{"formula": "cubic Rh", "sg": "Fm-3m, cubic", "case": "I interstitial, another low site, I takes a site of Rh and pushes that atom out, I next to 9 Rh, host Rh displaced off the lattice sites, 0.56 Å from the nearest ideal Rh site", "xc": "r²SCAN", "remark": "not checked against measurements; the small cell strains the interstitial, raising its energy", "relative energy (above r2SCAN's most stable site, which has I next to 6 Rh; without zero-point energy) [eV]": 0.02}
{"formula": "TiN(001)/m-ZrO2(010)/TiN(001) stack", "case": "Zr atom (bonded to 5 O at 1.95 to 2.23 Å and 1 N at 2.20 Å; 2.3 Å into the monoclinic ZrO2(010) from the electrode's outer plane) in a stack", "xc": "LAK ΔSCF on r²SCAN geometries", "remark": "atoms' shifts narrowly missed their lab check; one small model of the interface; the stack has a lower, rebuilt form; the stack's own moments are left out; a final state screened by an electron from the metal, up to 1 eV under the poorly screened one; the oxide's binding energies are probably too high", "difference of the Zr 3d binding energy from that of gaseous ZrF4 (the solid's counted from the Fermi level, and the gas's from the vacuum level) [eV]": -9.66}